compound  symmetry  case  theory  remark  result
TiI4 adsorbed on Si/Ti-terminated Ti5Si3(0001)  -  -  detailed balance with unit sticking on RPBE//rev-vdW-DF2  the same calculation in rev-vdW-DF2 missed its lab check on binding energies; its magnetic state may differ from rev-vdW-DF2's; the program warned about an electronic state; some starts fell apart, so it may be short-lived  base-10 logarithm of the desorption rate constant in s⁻¹ at 200 °C 0.8; base-10 logarithm of the desorption rate constant in s⁻¹ at 300 °C 3.7; base-10 logarithm of the desorption rate constant in s⁻¹ at 400 °C 5.7
tetragonal Pd₄S  P4̄2₁c  cell and coordinates from the r²SCAN meta-GGA  PBEsol + Boltzmann transport with a constant mean free path  the same calculation in r2SCAN missed its lab check; the mean Hall coefficient's sign depends on the scattering that is assumed  ordinary Hall effect (OHE) coefficient in a weak a-axis magnetic field at 295 K (negative for electrons) 2.96 ×10⁻¹⁰ m³/C; 295 K low-field ordinary Hall coefficient (B along c, electrons negative, holes positive) 0.177 ×10⁻¹⁰ m³/C; ordinary RH at 295 K (low-field limit, directional average, negative if electron-like) 2.04 ×10⁻¹⁰ m³/C
ring-opening step cyclo[C(C)CCCHCHCH]* -> CCCHCHCHCC* on the Ru(101̄5) surface  -  -  harmonic transition-state theory on r2SCAN+rVV10//rev-vdW-DF2  the same calculation in rev-vdW-DF2 missed its lab check on barriers  log10 of the forward rate constant in s⁻¹ at 200 °C 4.2; log10 of the forward rate constant in s⁻¹ at 300 °C 5.9; log10 of the forward rate constant in s⁻¹ at 400 °C 7.0; log₁₀ of the backward rate constant kb (s⁻¹) at 300 °C 6.3
AlAs  -  Hf_Al center, defects of charge +1 at 1 × 10²⁰ cm⁻³, no scattering by free electrons or holes  HSE06 (partly with r2SCAN force constants) + T-matrix and Boltzmann transport  the same calculation in r2SCAN missed its lab check on dopants that give free carriers; the defect's scattering is probably a little low  lattice thermal conductivity κL at 200 K 36.3 W/(m K); lattice thermal conductivity κL at 400 K 22.9 W/(m K); lattice thermal conductivity κL at 600 K 17.1 W/(m K)